DFT results

Formula  Symmetry  System  Method  Remark  Result
Ti₄InSbN₂  P6̄m2  -  PBEsol  -  elastic constant C33 253.2 GPa; elastic constant C44 92.84 GPa; Poisson's ratio (Hill average) 0.300; longitudinal speed of sound in a polycrystal 6.019 km/s; transverse speed of sound in a polycrystal 3.219 km/s; elastic Debye temperature 442.2 K
MgZr2In  I4/mmm  (100) surface, 4.4 Å film  r2SCAN  -  work function 3.54 eV
Ca₂Ga₂O₅  Ima2  -  N12  doubtful: it includes the strain energy of another functional's geometry  formation energy -2.40 eV per atom
MoRuAl₄(100) surface  Cmmm  6.8 Å film  LDA  doubtful: it includes the strain energy of another functional's geometry  surface energy 1.84 J/m²